First-principles data

* N5 Ta3 V2 (space group P-6m2, no. 187), oxygen incorporated on the nitrogen sublattice (O_N) (site 1 of 3), 1 out of 20: r²SCAN lattice parameter a 2.873 Å, c-axis lattice parameter 13.93 Å, doped-site bond distance d_avg, averaged over the 6 nearest neighbours 2.184 Å, relative variation of the volume per atom 0.157 %
* Ni5 Se2 Sn1 (space group I4/mmm, no. 139), 2D slab, 2 monolayers: rVV10 N(E) within ~0.2 eV of EF 0.661 states/eV per atom
* In2HfO5 (space group Cmcm), (001) surface, 10.7 Å film: GGA-PBEsol valence band maximum below the vacuum level 6.18 eV
* Bi1 Cu1, indium incorporated on the bismuth sublattice (In_Bi) (11-fold site) in a sheet, 1 out of 16: r²SCAN lattice parameter a 4.238 Å, unit cell dimension b 5.103 Å, distance between the outermost atomic planes 5.002 Å, doped-site bond distance d_avg, averaged over the 11 nearest neighbours 3.077 Å, relative change in area per atom -0.552 %
* Au8 Ga2 Mg1 (space group P-1, no. 2): HSE06 N(E) within ~0.4 eV of EF 0.215 states/eV per atom
* V3WIr4 (space group Imm2): HSE06 N(E) within ~0.4 eV of EF 0.234 states/eV per atom, mixing enthalpy with respect to Cmmm VIr and Cmmm WIr 7.658 meV per atom
* Hf1 N4 Sc1 Zr2 (space group P2/m, no. 10): r²SCAN lattice parameter a 5.556 Å, unit cell dimension b 3.213 Å, c-axis lattice parameter 5.581 Å
* Al1 Ga1 Li1 Ti1 (space group Pmm2, no. 25): HISS V/N 14.9 A^3/atom
* Ba1 P2 Zr1 (space group R-3m, no. 166), (11-20) surface plane, d_slab = 9.8 Å: r2SCAN+SOC WF 3.34 eV
* Hf1 Nb2 Si2 (space group P4/mbm, no. 127), (100) surface plane, d_slab = 6.8 Å: r2SCAN+SOC N(E) within ~0.2 eV of EF 0.934 states/eV per atom
* Cu1 Mn1 Se2 Tl1 (space group I-4m2, no. 119), indium incorporated on the manganese sublattice (In_Mn), 1 out of 5: r²SCAN (remark: not the ground state) total spin magnetic moment of the cell 19.07 Bohr magnetons, highest spin moment of any atom 4.278 Bohr magnetons
* Ba1 Pt1 Si3 (space group I4mm, no. 107): LDA (remark: doubtful: it includes the strain energy of another functional's geometry) formation energy from the elements -0.72 eV per atom
* CuAg2InTiSe4 (space group P-42m): SCAN V/N 26.4 A^3/atom
* H1 La1 O1 (space group F-43m, no. 216), neutral interstitial lithium atom (Li_i), 24-atom supercell: GGA-PBEsol (remark: doubtful) total spin magnetic moment of the cell 1 Bohr magnetons
* InBPAs (space group Pmm2), neutral P-on-B antisite, 32-atom cell: GGA-PBEsol N(E) within ~0.4 eV of EF 0.212 states/eV per atom
* Co1 Fe4 Mn1 (space group P3m1, no. 156), (11-20) surface plane, d_slab = 3.6 Å: HSE06 (remark: doubtful: a missing or small moment may come from starting with too little spin, or none) WF 4.25 eV
* S8 Sn3 Ta1 (space group C2/m, no. 12), 2D slab, 1L nanosheet: optPBE-vdW formation energy from the elements -0.58 eV per atom
* F1 O4 V1 Zr1 (space group C2/m, no. 12), hafnium incorporated on the vanadium sublattice (Hf_V), 1 out of 4: GGA-PBEsol total spin magnetic moment of the cell 1 Bohr magnetons, highest spin moment of any atom 0.278 Bohr magnetons
* O4 Pb2 Sn1 (space group P1, no. 1): LDA V/N 16.7 A^3/atom
* Mg4AlSn (space group P4/mmm), (101) surface, 11.6 Å film: r²SCAN WF 3.70 eV
* Ni2 Si3 V1 (space group P-4m2, no. 115): PBEsol+DMFT largest long-lived d-shell local moment in the paramagnetic state 0.585 Bohr magnetons, maximum equal-time d-shell moment 1.977 Bohr magnetons
* HfTaVC2 (space group R3m), (11-20) surface, 9.3 Å film: r²SCAN WF 3.29 eV
* Co5 Nb1 (space group F-43m, no. 216), tantalum incorporated on the niobium sublattice (Ta_Nb), 1 out of 4: AM05 N(E) within ~0.4 eV of EF 1.456 states/eV per atom, spin polarization near EF -61.37 %, total spin magnetic moment of the cell 23.19 Bohr magnetons, highest spin moment of any atom 1.572 Bohr magnetons
* Ti3Se (space group Pm-3n): LDA+SOC N(E) within ~0.4 eV of EF 1.349 states/eV per atom
* Ag4 Al1 Au5 (space group P4/mmm, no. 123), (110) surface plane, d_slab = 6.2 Å: r²SCAN N(E) within ~0.2 eV of EF 0.313 states/eV per atom
* SrCaB4C4 (space group I422): GGA-PBEsol K0 138 GPa
* NbMo3SSe7 (space group P3m1), Sb substituting for S, 1 in 4: r2SCAN+rVV10+SOC (remark: doubtful: it includes the strain energy of another functional's geometry) ΔE_sub 2.21 eV
* Y3PtPd2In3 (space group P31m), neutral H interstitial, 27-atom cell, from the pure elements: GGA-PBEsol energy of formation -0.56 eV
* Cu2 O2 Se2 Sr2 Zn1 (space group I4/mmm, no. 139), (100) surface plane, d_slab = 6.0 Å: GGA-PBEsol specific surface energy 0.84 J/m2
* In1 P1 Sr1 (space group P4/nmm, no. 129): GGA-PBEsol N(E) within ~0.2 eV of EF 0.266 states/eV per atom, Voigt–Reuss–Hill shear modulus 24.73 GPa, E_VRH 61.42 GPa, elastic tensor component C11 72.39 GPa, elastic tensor component C12 39.49 GPa, elastic tensor component C13 10.24 GPa
* hexagonal YGaO3 (space group P63cm, no. 185), cadmium incorporated on the yttrium sublattice (Cd_Y) (site 1 of 2), 1 out of 6: GGA-PBEsol total spin magnetic moment of the cell 1 Bohr magnetons, highest spin moment of any atom 0.115 Bohr magnetons
* Al1 La6 Lu1 O2 (space group Pmma, no. 51): GGA-PBEsol V/N 25.3 A^3/atom